Computed values

PET-MAD-S 1.6 (machine-learned potential) gives Mo substituting for Ta in C15 TaV2 (space group Fd-3m) (1 in 8) an energy of substitution of 0.36 eV.
PBEsol gives substitutional Sc on the Zr site in ZrTa₂C₃ (space group P3̄m1, no. 164) (1 out of 4) an energy of substitution of 0.07 eV.
PBE gives substitutional Si on the As site (site 1 of 2) in ordered AlP₀.₂As₀.₄Sb₀.₄ (space group P1, no. 1) (1 out of 6) (remark: doubtful) an energy of substitution of 1.71 eV.
WC gives Ge substituting for As (site 2 of 5) in Ga4Al2As5Sb (space group P3m1) (1 in 15) (remark: doubtful: it includes the strain energy of another functional's geometry) an energy of substitution of 1.25 eV.
LDA predicts that substitutional Hf on the Zr site in ZrV₂ (space group I4₁/amd, no. 141) (biaxial ε∥ = -1.2% on (001), doping level 1/8) (remark: doubtful: it includes the strain energy of another functional's geometry) has an energy of substitution of -0.06 eV.
r2SCAN gives substitutional Ga on the Si site (site 6 of 9) in ordered Ge₀.₂₅Si₀.₇₅ (space group Cm, no. 8) (1 out of 18) (remark: doubtful: it includes the strain energy of another functional's geometry) an energy of substitution of 0.48 eV.
r2SCAN gives Zn substituting for Al (site 1 of 5) in GaAl5Sb6 (space group P3m1) (1 in 15) (remark: doubtful) an energy of substitution of 0.66 eV.
PET-OMat-S+D3(BJ) (machine-learned potential) gives Sn substituting for Ga in Sc2GaAlO6 (space group R3) (1 in 4) an energy of substitution of 1.30 eV.
revPBE predicts that substitutional Sn on the Bi site (site 3 of 3) in Bi₃AlO₆ (space group R3, no. 146) (1 out of 9) (remark: doubtful: it includes the strain energy of another functional's geometry) has an energy of substitution of 0.67 eV.
optB88-vdW predicts that substitutional Sn on the As site in tantalum arsenide (space group I4₁md, no. 109) (1 out of 18) (remark: doubtful: it includes the strain energy of another functional's geometry) has an energy of substitution of 2.54 eV.
r2SCAN predicts that substitutional Ga on the Sn site in a sheet of ZrSnSe₄ (1 out of 6) has an energy of substitution of 0.38 eV.
SevenNet-0 (machine-learned potential) gives substitutional Sb on the Te site in Hf₂ZrSe₅Te (space group P3m1, no. 156) (1 out of 4) (remark: doubtful: it includes the strain energy of another functional's geometry) an energy of substitution of 1.24 eV.
SevenNet-0 (machine-learned potential) gives substitutional Hg on the Ga site in TiCu₆Ga (space group P4/mmm, no. 123) (1 out of 4) an energy of substitution of 1.14 eV.
vdW-DF2 gives substitutional Sb on the S site (next to 3 Mo) in MoVS₄ (space group P6̄m2, no. 187) (1 out of 16) (remark: doubtful: it includes the strain energy of another functional's geometry) an energy of substitution of 3.14 eV.
PBEsol gives substitutional Cl on the S site in erlichmanite (osmium disulfide) (1 out of 32) an energy of substitution of 1.25 eV.
PBE gives substitutional Rh on the Pt site (next to 6 Se) in Pt₃S₂Se₄ (space group P3̄m1, no. 164) (1 out of 12) (remark: doubtful: it includes the strain energy of another functional's geometry) an energy of substitution of -0.12 eV.
MACE-MPA-0 (machine-learned potential) gives substitutional Y on the Ca site in cotunnite-type calcium hydride (1 out of 8) an energy of substitution of 0.11 eV.
r2SCAN predicts that substitutional As on the Sn site (3-fold site) in Ge₂Si₃C₃Sn₂ (space group P3m1, no. 156) (1 out of 6) has an energy of substitution of 1.64 eV.
PBEsol predicts that Mn substituting for Zn (site 1 of 3) in MgZn3O4 (space group Cm) (under -2.4% of biaxial strain in the (11-20) plane, 1 in 12) has an energy of substitution of 0.60 eV.
PBEsol predicts that In substituting for Cd in CdS (space group Imm2) (under -1% of biaxial strain in the (110) plane, 1 in 16) has an energy of substitution of 0.76 eV.
LDA predicts that substitutional O on the N site (next to 1 Al and 3 Ga) in ordered Ga₀.₅Al₀.₅N (space group P3m1, no. 156) (1 out of 18) (remark: doubtful: it includes the strain energy of another functional's geometry) has an energy of substitution of -0.22 eV.
SevenNet-0 (machine-learned potential) gives substitutional B on the N site (next to 4 Hf and 2 Ti) in HfTiN (space group Cmmm, no. 65) (1 out of 8) an energy of substitution of 2.72 eV.
PBE+D3(BJ) predicts that substitutional Tl on the Sn site (site 1 of 3) in ordered Sn₀.₃₇₅Ge₀.₆₂₅ (space group P3m1, no. 156) (1 out of 12) has an energy of substitution of 0.88 eV.
PET-OMat-S (machine-learned potential) gives substitutional Ni on the Ru site in orthorhombic ruthenium diboride (1 out of 8) an energy of substitution of 1.27 eV.